{"formula": "monoclinic Ni2GaSnAl", "sg": "No. 11", "xc": "PBEsol", "ΔEf [eV atom⁻¹]": -0.40}
{"formula": "Cu4ZnGa3", "sg": "R-3m", "xc": "r²SCAN", "ΔEf [eV atom⁻¹]": -0.01}
{"formula": "Re3Pt12Co", "sg": "P4/mmm", "xc": "HSE06", "remark": "doubtful", "ΔEf [eV atom⁻¹]": -0.06}
{"formula": "monoclinic Li2ZnSiS2Te2", "sg": "No. 5", "xc": "LDA", "remark": "doubtful: it includes the strain energy of another functional's geometry", "ΔEf [eV atom⁻¹]": -0.77}
{"formula": "orthorhombic CrZrTaC3", "sg": "No. 44", "xc": "SevenNet-0 (machine-learned potential)", "ΔEf [eV atom⁻¹]": -0.39}
{"formula": "WRu2Pt", "sg": "Amm2", "xc": "HSE06", "remark": "doubtful: it includes the strain energy of another functional's geometry", "ΔEf [eV atom⁻¹]": -0.11}
{"formula": "TiNb3B4", "sg": "Pmm2", "xc": "vdW-DF3-opt1", "ΔEf [eV atom⁻¹]": -0.83}
{"formula": "C3H3N7O3", "sg": "P-1", "xc": "HSE06+D3(BJ)", "remark": "doubtful: it includes the strain energy of another functional's geometry", "ΔEf [eV atom⁻¹]": 0.06}
{"formula": "orthorhombic MnBr2Cl", "sg": "No. 40", "xc": "rVV10", "ΔEf [eV atom⁻¹]": -0.96}
{"formula": "CuGa2Te4", "sg": "I-42m", "case": "started as I-42m", "xc": "rMS-RPBEl", "ΔEf [eV atom⁻¹]": -0.22}
{"formula": "tetragonal Ba2RuCdN", "sg": "No. 123", "xc": "r²SCAN+SOC", "ΔEf [eV atom⁻¹]": -0.38}
{"formula": "CaLaAuZn", "sg": "F-43m", "xc": "RPA@r²SCAN", "remark": "doubtful: it includes the strain energy of another functional's geometry", "ΔEf [eV atom⁻¹]": -0.50}
{"formula": "orthorhombic TaMo3Te8", "sg": "No. 44", "xc": "vdW-DF2", "remark": "doubtful: it includes the strain energy of another functional's geometry", "ΔEf [eV atom⁻¹]": 0.02}
{"formula": "tetragonal Nb5WSi4", "sg": "No. 123", "xc": "PET-OMat-S (machine-learned potential)", "ΔEf [eV atom⁻¹]": -0.22}
{"formula": "rhombohedral TiTaCo3Cu", "sg": "No. 160", "xc": "PBEsol", "ΔEf [eV atom⁻¹]": -0.19}
{"formula": "monoclinic Zr2IrNiGe4", "sg": "No. 6", "xc": "PBEsol", "ΔEf [eV atom⁻¹]": -0.51}